First-principles data

We ran DFT-PBE on ordered Ga0.375Al0.625N in Cm, No. 8 and found that its electron band mass is 0.27 mₑ.
When PbMnSe2 in I41/amd, No. 141 is calculated with DFT-PBE, the E_form is -0.44 eV per atom.